Simulation summary

r2SCAN meta-GGA gives AgCuHgGeS4 in Ama2 a ρ of 5.452 g/cm3, a mean NN distance of 2.313 Å, a lattice constant a of 8.166 Å, a lattice parameter b of 7.900 Å, a c lattice constant of 10.82 Å and a mean S-site bond distance (CN = 4) of 2.428 Å.
r2SCAN meta-GGA gives Ta4MoSi3 (tantalum molybdenum silicide) in I4/mcm an average volume per atom of 15 Å³/atom.
DFT (PBEsol) predicts that InAl4N2P3 in R3m (ε_biax = +2% in the (0001) plane) has an average volume per atom of 18 Å³/atom.
r2SCAN meta-GGA predicts that Sr2FeCrSe6 (strontium iron chromium selenide) in Fm-3m has an average volume per atom of 24 Å³/atom.